First-principles data

## V3NbO10 [Pm]
r²SCAN+D3(BJ) results
hole mass (harmonic mean over directions): 2.171 m_e